DFT results

When a Bi_Nb center (site 1 of 3) in tantalum niobium carbide TaNb₆C₇ in R-3m (doped with 5.56% bismuth) is calculated with optB88-vdW, the electronic DOS in a window of about ±0.4 eV centered on the Fermi energy is 0.346 states/eV per atom.
When a Ti_Te⁰ center (next to 3 Hf) in hafnium titanium telluride HfTiTe₄ in P-3m1 (periodic cell with 24 atoms) is calculated with LDA+U, the electronic DOS in a window of about ±0.4 eV centered on the Fermi energy is 0.586 states/eV per atom.
We ran PBE+D3(BJ) on a neutral H interstitial in Nb2SSe3 in P-6m2 (36-atom cell) (remark: doubtful) and found that its electronic DOS in a window of about ±0.4 eV centered on the Fermi energy is 0.636 states/eV per atom.
We ran DFT-PBEsol on a Ge_C⁰ center (site 3 of 4) in C₄GeSi₃Sn₂ in Cm (periodic cell with 30 atoms) and found that its electronic DOS in a window of about ±0.4 eV centered on the Fermi energy is 0.108 states/eV per atom.
When the tantalum vanadium nitride TaVN₂ in Amm2 is calculated with DFT-r2SCAN, the electronic DOS in a window of about ±0.4 eV centered on the Fermi energy is 0.119 states/eV per atom.
We ran vdW-DF-cx on a Hᵢ⁰ center in molybdenum nitride MoN in P6₃/mmc (periodic cell with 32 atoms) and found that its electronic DOS in a window of about ±0.4 eV centered on the Fermi energy is 0.420 states/eV per atom.
When a V_As⁰ center in AsGa₃Sb₂ in P3m1 (+3% biaxial strain in the (0001) plane (cubic {111}), 24-atom supercell) is calculated with rSCAN (remark: doubtful), the electronic DOS in a window of about ±0.4 eV centered on the Fermi energy is 0.149 states/eV per atom.
We ran DFT (LDA) on a V_Sn⁰ center in tantalum tin sulfide Ta₃SnS₆ in P6₃/mcm (periodic cell with 40 atoms) and found that its electronic DOS in a window of about ±0.4 eV centered on the Fermi energy is 0.365 states/eV per atom.
When a N_C⁰ center in CNNbTi in P4/mmm (periodic cell with 32 atoms) is calculated with DFT-PBEsol, the electronic DOS in a window of about ±0.4 eV centered on the Fermi energy is 0.381 states/eV per atom.
When a S_Se center (site 3 of 4) in niobium molybdenum selenide NbMo₃Se₈ in Pmm2 (substitution level 1/16) is calculated with rev-vdW-DF2 (remark: doubtful), the electronic DOS in a window of about ±0.4 eV centered on the Fermi energy is 0.287 states/eV per atom.
When Cl substituting for Se in Zr2As3Se in P4mm (1 in 4) is calculated with DFT-r2SCAN, the electronic DOS in a window of about ±0.4 eV centered on the Fermi energy is 0.247 states/eV per atom.
When CNNbTa in P3m1 (biaxially strained by -0.5% in the (0001) plane) is calculated with rev-vdW-DF2, the electronic DOS in a window of about ±0.4 eV centered on the Fermi energy is 0.384 states/eV per atom.
We ran DFT-PBEsol on the lanthanum nickel arsenide LaNi₂As₂ in Cmme and found that its electronic DOS in a window of about ±0.4 eV centered on the Fermi energy is 0.478 states/eV per atom.
We ran DFT (LDA) on a Ti_Nb center (site 2 of 2) in niobium antimonide Nb₃Sb in P4₂/mmc (8.33% Ti-doped, under -1.6% (001) epitaxial strain) (remark: doubtful) and found that its electronic DOS in a window of about ±0.4 eV centered on the Fermi energy is 0.686 states/eV per atom.
We ran WC on NiS2 in Pnma and found that its electronic DOS in a window of about ±0.4 eV centered on the Fermi energy is 0.689 states/eV per atom.
When Ti3CN2 in I4/mmm is calculated with optB88-vdW, the electronic DOS in a window of about ±0.4 eV centered on the Fermi energy is 0.349 states/eV per atom.